DFT results

Task: estimate the r2SCAN meta-GGA result for a (113)-oriented potassium chlorite surface in Cmcm (remark: may be polar).
Answer: E_surf 0.34 J/m2

Q: What does r2SCAN meta-GGA give for a (11-20)-oriented Ti2Mn3Si surface in P63/mmc?
A: The E_surf is 2.10 J/m2.

Task: estimate the r2SCAN meta-GGA result for a (10-10)-oriented Fe3GaSn2 surface in P6/mmm.
Answer: E_surf 1.26 J/m2

Q: What does r2SCAN meta-GGA give for a (321)-oriented A15 triniobium germanide surface in Pm-3n?
A: The E_surf is 2.09 J/m2.

Q: What does r2SCAN meta-GGA give for a (110)-oriented fluorite protactinium(IV) oxide surface?
A: The E_surf is 1.38 J/m2.

Task: estimate the r2SCAN meta-GGA result for a (111)-oriented K2NiH5 surface in P4/mmm.
Answer: E_surf 0.23 J/m2

Task: estimate the r2SCAN meta-GGA result for a (131)-oriented Sm3GaO6 surface in Cmc21.
Answer: E_surf 1.33 J/m2

Task: estimate the DFT (PBEsol) result for the (110) surface of Y6Ga2N in Fm-3m.
Answer: E_surf 1.22 J/m2

Q: What does r2SCAN meta-GGA give for a (001)-oriented Zn3In2O6 surface in P1?
A: The E_surf is 0.42 J/m2.

Q: What does r2SCAN meta-GGA give for the (100) facet of yttrium gallium garnet (YGG) (remark: may be polar)?
A: The E_surf is 1.70 J/m2.

Task: estimate the r2SCAN meta-GGA result for the (301) surface of Zr8Bi in I4/mmm.
Answer: E_surf 1.47 J/m2

Task: estimate the r2SCAN meta-GGA result for the (111) surface of MnPd7 in Fm-3m.
Answer: E_surf 1.54 J/m2

Task: estimate the r2SCAN meta-GGA result for the (01-12) surface of Ir2Pb3 in R-3c.
Answer: E_surf 0.75 J/m2

Task: estimate the r2SCAN meta-GGA result for the (2-1-13) surface of Co4AlGe3 in R3.
Answer: E_surf 1.53 J/m2

Task: estimate the r2SCAN meta-GGA result for a (123)-oriented double perovskite Ba2CuOsO6 surface.
Answer: E_surf 0.68 J/m2

Task: estimate the r²SCAN+rVV10 result for a (301)-oriented Hg3Te2Cl2 surface in I213 (remark: perhaps lowered by a distortion).
Answer: E_surf 0.39 J/m2

Q: What does r²SCAN+rVV10 give for the (230) surface of SiI2Br in Pnma?
A: The E_surf is 0.11 J/m2.

Task: estimate the r2SCAN meta-GGA result for a (103)-oriented LaPd2Al2 surface in P4/nmm.
Answer: E_surf 1.22 J/m2

Task: estimate the r2SCAN meta-GGA result for a (0001)-oriented MnCo2Al4 surface in R-3m.
Answer: E_surf 1.92 J/m2

Q: What does r2SCAN meta-GGA give for a (201)-oriented potassium tetrahydroaluminate surface in P4/mmm (remark: perhaps lowered by a distortion)?
A: The E_surf is 0.26 J/m2.

Task: estimate the r2SCAN meta-GGA result for a (01-15)-oriented GdNi3 surface in R-3m (remark: perhaps lowered by a distortion).
Answer: E_surf 1.67 J/m2

Task: estimate the r²SCAN+rVV10 result for a (011)-oriented CNS2F5 surface in P-1.
Answer: E_surf 0.10 J/m2

Task: estimate the r2SCAN meta-GGA result for a (10-11)-oriented Li6MgGa2 surface in R-3m.
Answer: E_surf 0.72 J/m2

Task: estimate the r2SCAN meta-GGA result for a (30-1)-oriented HfTa3N6 surface in P21/m.
Answer: E_surf 1.09 J/m2

Q: What does r2SCAN meta-GGA give for a (11-1)-oriented Ba3Mo2O8 surface in C2/c (remark: perhaps lowered by a distortion)?
A: The E_surf is 0.50 J/m2.

Task: estimate the r²SCAN+D4 result for a (011)-oriented C2Te2F6 surface in P21/c.
Answer: E_surf 0.07 J/m2

Q: What does r2SCAN meta-GGA give for a (120)-oriented AgCu2PS4 surface in Pmn21?
A: The E_surf is 0.22 J/m2.

Task: estimate the r²SCAN+rVV10 result for a (001)-oriented YIn2Sn surface in P4/mmm.
Answer: E_surf 0.89 J/m2

Q: What does r2SCAN meta-GGA give for a (10-10)-oriented PtAg2 surface in P-3m1?
A: The E_surf is 1.27 J/m2.

Task: estimate the r2SCAN meta-GGA result for a (001)-oriented Ag2CdSiTeS3 surface in Cm (remark: may be polar).
Answer: E_surf 0.83 J/m2

Q: What does r²SCAN+rVV10 give for a (011)-oriented HfSbTe surface in Immm?
A: The E_surf is 0.68 J/m2.

Q: What does r²SCAN+rVV10 give for the (331) surface of Th2OsSn in Fm-3m (remark: perhaps lowered by a distortion)?
A: The E_surf is 0.43 J/m2.